Task: estimate the OFR2 result for HfZr$_{2}$PtAu$_{2}$Al$_{3}$ in Amm2 (-4.5% (001) biaxial strain).
Answer: volume per atom 17.0 A^3/atom